{"formula": "Au3In2", "sg": "P-3m1", "xc": "HSE", "cell volume per atom [Å3/atom]": 21.2}